Computed values

Calculations on the reaction O-H* + MoOCl4 → O-MoOCl3* + HCl (first ligand exchange) on hydroxylated (0001) surface of α-Al2O3 with a bridging OH density of 15.3 nm⁻² (1.37 nm² cell) with r2SCAN+rVV10 yield a length of the new Mo-O bond in the product of 1.78 Å.